{"formula": "reaction Ir(cod)(Cp)* → Ir(Cp)* + cod* on Ir(111) precovered with 1.2 (Cp) per nm²", "case": "1.61 nm² cell, cod: 1,5-cyclooctadiene", "xc": "r2SCAN+rVV10//rev-vdW-DF2", "remark": "the same calculation in rev-vdW-DF2 missed its lab check on clean surfaces' barriers; a stray imaginary mode, so a lower structure may lie near; DFT didn't follow the whole path; it binds differently on the clean surface; the clean surface's value is doubtful", "change in apparent activation energy relative to the clean surface, both measured from the gas phase [eV]": 0.62}
{"formula": "the reaction RhCl3* → RhCl2* + Cl* on Rh(111) precovered with 7.9 NH per nm²", "case": "1.01 nm² cell", "xc": "RPBE//rev-vdW-DF2", "remark": "the layer rearranges into a higher form than its reference, and a lower one may exist; the clean surface's value is doubtful", "change in apparent activation energy relative to the clean surface, both measured from the gas phase [eV]": 1.12}
{"formula": "the reaction Ru(acac)3* → Ru(acac)2* + acac* on Ru(10-15) precovered with 10.6 B per nm²", "case": "1.69 nm² cell, acac: acetylacetonate", "xc": "r2SCAN+rVV10//rev-vdW-DF2", "remark": "the same calculation in rev-vdW-DF2 missed its lab check on clean surfaces' barriers; the surface itself rearranges; the search may have missed a lower arrangement of the layer; the clean surface was searched harder than the layer; DFT didn't follow the whole path; it binds differently on the clean surface", "change in apparent activation energy relative to the clean surface, both measured from the gas phase [eV]": 2.83}